Computed values

| Compound | Theory | Mean Bader charge (Tl) [e] | Mean Bader charge (Sb) [e] | Mean Bader charge (S) [e] |
|---|---|---|---|---|
| parapierrotite (TlSb5S8) | r2SCAN+rVV10 | 0.66 | 1.25 | -0.87 |